First-principles data

The etch step (*N)2(*NH)Si(OH) + H2O(g) → (*N)(*NH)Si(OH)2 + *NH (H2O breaking the Si-N back bond (to *N)) on amorphous Si₃N₄ with NH₂ and NH surface densities of 4.3 and 4.3 nm⁻² (Si center, neighbors before reaction O (1.64 Å), N (1.71 Å), N (1.79 Å) and N (1.86 Å), scission of the 1.86 Å bond, 1.16 nm² cell) was studied in r²SCAN+rVV10 (remark: its edge-sharing tetrahedra may be unusually reactive; one patch of a glass that a learned potential made; one site of one small amorphous model; the surface is metastable, as it has a lower form), where its length of the new Si-O bond in the product equals 1.64 Å and its length of the new N-H bond in the product equals 1.02 Å. The reaction Y-O-H* + SiMe3(NMe2) → Y-O-SiMe3* + HNMe2 (next cycle's ligand exchange; following O-H* + YCp3 → O-Y(C5H5)2* + CpH and then O-Y(C5H5)2* + H2O → O-Y(C5H5)(OH)* + CpH and then O-Y(C5H5)(OH)* + H2O → O-Y(OH)2* + CpH; the grafted Y is bonded to three O and one OH of the surface) on α-cristobalite SiO2(101) with 4.9 single silanols per nm² (1.63 nm² cell) was studied in r²SCAN+rVV10 (remark: a surface group had already gained or lost an atom, unlike in the equation; the reference surface relaxed to a lower form; the starting fragment isn't quite the equation's), where its length of the new Si-O bond in the product equals 1.62 Å. Within r²SCAN+rVV10, the etch step (*N)(*O)2Si(NH2) + H2O(g) → (*N)(*O)2Si(OH) + NH3(g) (H2O replacing NH2) on amorphous Si2N2O with 1.7 NH2, 3.4 OH and 3.4 NH per nm² (at the Si that starts bonded to O at 1.63, O at 1.64, N at 1.71 and N at 1.72 Å, whose 1.71 Å bond breaks, 1.18 nm² cell) (remark: its edge-sharing tetrahedra may be unusually reactive; one patch of a glass that a learned potential made; one site of one small amorphous model; the surface is metastable, as it has a lower form) is found to have a length of the new Si-O bond in the product of 1.63 Å.